Crystal; Symmetry; System; Functional; Remark; Result; measured
(111) Y6Al2C surface; #225; 22.1 Å film; HISS; -; theoretical band-gap energy 0.00 eV; -
Ba2Bi; #139; -; HSE06; -; N(E) within ~0.4 eV of E_F 0.441 states/eV per atom; -
TlNiO3; Pnma; (001) surface, 7.8 Å film; HSE06; -; max. atomic spin moment m_s 1.070 μB; -
(001) Co3PtNi2 surface; #141; 10.5 Å film; r²SCAN; -; "N(E) within ~0.2 eV of E_F 0.901 states/eV per atom; max. atomic spin moment m_s 2.187 μB"; -
Ga7P2As5; #119; antimony substituting for arsenic (site 3 of 3), 1 in 10; HISS; -; "theoretical largest E_g near the Fermi energy 1.890 eV; theoretical HOMO-LUMO gap 1.890 eV"; -
Ta2Nb2N5; #8; -; PBEsol; -; mean atomic volume 11.0 Å^3/atom; -
Sr2CaWN4; #31; tantalum substituting for tungsten, 1 in 4; r²SCAN; -; "a-axis length 7.692 Å; unit cell dimension b 6.861 Å; c-axis lattice parameter 5.666 Å; ⟨d_NN⟩ (dopant site, 4-fold coordination) 1.954 Å; change in average atomic volume 0.800 %"; -
ordered Sc0.75Al0.25N; #215; -; LDA; -; "VRH shear modulus G 51.01 GPa; modulus of elasticity (Hill average) 138.8 GPa; formation energy referenced to the F-43m phases of AlN and ScN 75.84 meV per atom; Poisson's ratio (Voigt–Reuss–Hill average) 0.360; speed of sound (longitudinal, polycrystalline) 8.163 km s⁻¹; transverse sound velocity v_t of the polycrystalline aggregate 3.814 km s⁻¹"; -
Ga7As2Sb5; #119; tin substituting for antimony (site 3 of 3), 1 in 10; HSE06; -; ΔE_sub 1.05 eV; -
KNCO; #160; silicon substituting for nitrogen, 1 in 16; PBEsol; -; "a-axis length 4.181 Å; c-axis lattice parameter 15.90 Å; ⟨d_NN⟩ at the dopant site 1.719 Å; change in average atomic volume 2.561 %"; -
Zr3Nb3C2N4; #99; -; PBEsol; -; N(E) within ~0.4 eV of E_F 0.350 states/eV per atom; -
TiOBr; #59; selenium substituting for bromine, 1 in 8; HSE06+D3(BJ); doubtful: the cells may differ in a second way, such as a distortion that only some of them made, so their differences needn't come from the stated change; ΔE_sub 0.47 eV; -
Ti6Al2N; #225; neutral vacant aluminum site, 36-atom cell; PBEsol; -; N(E) within ~0.4 eV of E_F 1.095 states/eV per atom; -
(110) Ni5Ge surface; #67; 6.0 Å film; AM05; -; magnetization M 0.22 μ_B/atom; -
(010) Zr2Ta2MoC5 surface; #44; 6.8 Å film; vdW-DF3-opt1; doubtful: it includes the strain energy of another functional's geometry; surface energy per unit area 1.79 J/m2; -
LaTaGe; #129; silicon substituting for germanium, 1 in 8; rev-vdW-DF2; doubtful: it includes the strain energy of another functional's geometry; ΔE_sub -0.05 eV; -
La7Ir2Te2; #44; neutral antisite tellurium on the iridium sublattice, 33-atom cell, from the pure elements; vdW-DF-C09; doubtful: it includes the strain energy of another functional's geometry; ΔE_f -1.52 eV; -
TaNbMoRh; #216; iridium substituting for rhodium, 1 in 8; PBEsol; -; N(E) within ~0.4 eV of E_F 0.875 states/eV per atom; -
(0001) hcp Co surface; -; 6.0 Å film; PBEsol+SOC; -; surface energy per unit area 2.57 J/m2; Co (β (HCP), P63/mmc): mean surface energy = 2.1 J/m²
Sr4Mg2In6Al7Cd; #5; close pair; r2SCAN+rVV10; doubtful; energy change ΔE on forming the pair from isolated defects 0.117 eV; -
Cu2InGaS4; #121; mercury substituting for copper, 1 in 8; r²SCAN; doubtful: two programs disagree under PBEsol; ΔE_sub 1.93 eV; -
VRuCoNi; #47; -; MACE-MPA-0 (machine-learned potential); -; heat of formation -0.18 eV per atom; -
BaSr2Te2S; #15; -; MACE-MPA-0 (machine-learned potential); -; bulk modulus K 36 GPa; -
(110) zircon-type YCrO4 surface; -; 5.0 Å film; PBEsol; -; surface energy per unit area 0.76 J/m2; -